First-principles data

[optB88-vdW] W4MoS10 (R3m), neutral S vacancy (site 6 of 10), 45-atom supercell, elemental reference states (remark: doubtful: it includes the strain energy of another functional's geometry): ΔEf = 3.09 eV
[GGA-PBEsol] Pd12InSb3 (P4/mmm), neutral Pd-on-Sb antisite defect (site 2 of 2), 32-atom supercell, elemental reference states: ΔEf = 1.04 eV
[HSE] Mg3Cd2Zn3S8 (Pm), neutral Zn vacancy (site 2 of 3), 32-atom supercell, elemental reference states (remark: doubtful: it includes the strain energy of another functional's geometry): ΔEf = 3.80 eV
[MACE-MPA-0 (machine-learned potential)] Rh3Pt (Pm-3m), neutral N in an interstitial position, in the platinum-rich limit, using a cell of 32 atoms: ΔEf = 1.40 eV
[GGA-PBEsol] SrCa3Mg4 (P4/mmm), neutral Ca-on-Sr antisite, 32-atom cell, from the pure elements: ΔEf = -0.08 eV
[PET-OMat-S (machine-learned potential)] Fe2Pd6Au (Fmmm), neutral H in an interstitial position, 27-atom supercell, elemental reference states: ΔEf = 0.08 eV
[mBEEF] Si8C7Ge (F-43m), neutral C-on-Si antisite defect (4-fold site), 64-atom supercell, elemental reference states (remark: doubtful: it includes the strain energy of another functional's geometry): ΔEf = 5.37 eV
[PET-OMat-S (machine-learned potential)] Hf3TaS4Se4 (Cm), neutral Se vacancy (site 1 of 4), 24-atom supercell, elemental reference states (remark: doubtful: it includes the strain energy of another functional's geometry): ΔEf = 3.23 eV
[GGA-PBEsol] KCu2BiCl6 (R-3), neutral Bi vacancy, 40-atom supercell, elemental reference states: ΔEf = 1.89 eV
[PET-OMat-S (machine-learned potential)] Hf2CrRh (P4/mmm), neutral Cr vacancy, 32-atom supercell, elemental reference states: ΔEf = 1.19 eV
[optB88-vdW] Hf4SSe6Te (P3m1), neutral Se vacancy (site 5 of 6), 36-atom cell, from the pure elements (remark: doubtful: it includes the strain energy of another functional's geometry): ΔEf = 3.82 eV
[r²SCAN] KInW2O8 (P-3m1), neutral He in an interstitial position, 36-atom supercell, elemental reference states: ΔEf = 0.05 eV
[r2SCAN+SOC] Sr3Nb4O12 (Im-3), neutral Sr vacancy, 38-atom supercell, elemental reference states (remark: doubtful: it includes the strain energy of another functional's geometry): ΔEf = 3.82 eV
[PET-OMat-S (machine-learned potential)] Hf3Au5 (P4/mmm), neutral Au vacancy (site 3 of 3), 32-atom cell, Au-rich: ΔEf = 1.46 eV
[r2SCAN+SOC] WSn3S5Se3 (Cm), neutral W-on-Se antisite defect (site 2 of 3), 24-atom supercell, elemental reference states (remark: doubtful: it includes the strain energy of another functional's geometry): ΔEf = 3.86 eV
[GAM] Ca2AsH (Cmcm), neutral As vacancy, 32-atom supercell, elemental reference states (remark: doubtful: it includes the strain energy of another functional's geometry): ΔEf = 2.75 eV